Formula	Space group	Theory	Result
La2IrPdAg	P4/nmm	DFT (r2SCAN)	CIELAB lightness 76; a* coordinate in CIELAB color space 1; CIE 1976 b* coordinate 1; C*$_{ab}$ 2
Ti3Ni7P4	C2/m	DFT (r2SCAN)	unscreened free-carrier plasma energy ħω_p 2.08 eV; minimum unscreened plasma energy over polarizations 1.78 eV; ħω of the lowest plasmon 20.66 eV; solar absorptivity of the opaque material 45 %; visible light transmittance of a 10 nm film 21 %; spectral width of the hyperbolic regime 0.00 eV
CH$_3$KN$_2$O	Pbca	r2SCAN+rVV10	closest N–H contact distance 1.02 Å; closest C–O contact distance 1.29 Å; closest K–O contact distance 2.74 Å
Tb4IrIn	F-43m	DFT (r2SCAN)	average atomic basin volume of terbium from Bader analysis 22.7 Å3; average atomic basin volume of iridium from Bader analysis 33.7 Å3; average atomic basin volume of indium from Bader analysis 34.5 Å3
Cr$_3$SnS$_8$	R$\bar{3}$m	DFT (r2SCAN)	intraband plasma frequency 1.83 eV; Fermi-surface rms average of v$_F$ 2.14 ×10⁵ m/s; ρ·λ 35.6 ×10⁻¹⁶ Ω m²; plasma frequency along the direction where it is lowest 1.54 eV; highest plasma frequency ω$_p$ in any direction 1.95 eV; ρλ product along the best axis 31.8 ×10⁻¹⁶ Ω m²
ScZrGa	P6$_3$/mmc	DFT (r2SCAN)	Sc 3d partial density of states at the Fermi level per eV per Sc atom 0.48; Zr 4d partial density of states at the Fermi level per eV per Zr atom 0.65; Ga 4s partial density of states at the Fermi level per eV per Ga atom 0.007; Ga 4p partial density of states at the Fermi level per eV per Ga atom 0.18
MnV5(PO4)6	P1	r2SCAN+U	mean atomic volume 12.0 Å³/atom
Cs$_2$TeO$_2$F$_4$	C2/m	DFT (r2SCAN)	hole eff. mass (b direction) 2.9 m₀; hole mass 18° off [101] 9.8 m₀
Cu$_2$ZrTe$_3$	P2$_1$/m	r2SCAN+rVV10	formation energy -0.57 eV/atom
Ti$_2$MoNi$_9$	P4/mmm	DFT (r2SCAN)	DOS at E$_F$ 0.64 per eV per atom
Sr$_3$PtO$_6$	R$\bar{3}$	hybrid DFT (HSE06)	magnitude of the largest Pt magnetic moment within atomic spheres 0.72 μ_B; magnitude of the largest O magnetic moment within atomic spheres 0.16 μ_B
Y$_3$Fe$_2$Ge$_7$	Cmmm	DFT (r2SCAN)	number of electrons in occupied 4d states per Y atom 2.2; Y 4d-band center vs. E$_F$ (occupied states) -2.91 eV; number of electrons in occupied 3d states per Fe atom 7.0; Fe 3d-band center vs. E$_F$ (occupied states) -2.13 eV; number of electrons in occupied 4s states per Ge atom 1.4; Ge 4s-band center vs. E$_F$ (occupied states) -8.75 eV
Tb$_2$Ni$_2$Zn	Immm	DFT (r2SCAN)	average atomic basin volume of terbium from Bader analysis 17.9 Å3; average atomic basin volume of nickel from Bader analysis 18.4 Å3; average atomic basin volume of zinc from Bader analysis 18.3 Å3
ZnCo$_2$Cl$_6$	C2/c	r2SCAN+U+rVV10	Néel temperature 10 K; mean-field critical temperature 26 K; Weiss temperature θ$_W$ -29 K; bandwidth of spin-wave excitations 4.4 meV; maximum magnon velocity v$_{max}$ 1.8 km/s; minimum spin-wave velocity 1.1 km/s
Zr$_6$PdAs$_2$	P$\bar{6}$2m	DFT (r2SCAN)	principal component of the electric field gradient at the arsenic site 0.15 ×10²¹ V/m²; arsenic electric field gradient (EFG) asymmetry parameter 0.00; abs(C$_Q$) for As 1.15 MHz; highest As NQR frequency 0.576 MHz
Y$_2$Ni$_3$AuGe$_4$	P$\bar{4}$m2	DFT (r2SCAN)	mean atoms-in-molecules (AIM) charge on Y 1.75 e; mean atoms-in-molecules (AIM) charge on Ni -0.47 e; mean atoms-in-molecules (AIM) charge on Au -0.93 e; mean atoms-in-molecules (AIM) charge on Ge -0.29 e